Computed values

HfTe3 (Pmmn) / rev-vdW-DF2 / average volume per atom 29.1 A^3/atom
Tl2SnF6 (P-3m1) / DFT-PBEsol / average volume per atom 16.8 A^3/atom